Crystal  Case  Theory  Remark  ¹¹⁵In NQCC (C_Q) [MHz]  Quadrupole asymmetry parameter η
amorphous InGaZnO4 of low density (4.75 g/cm³)  In atom (bonded to 5 O at 2.12 to 2.24 Å), defect-free, quenched sample 7  r²SCAN  such values missed their lab check, which had only other elements; a learned potential made the glass  -147  0.33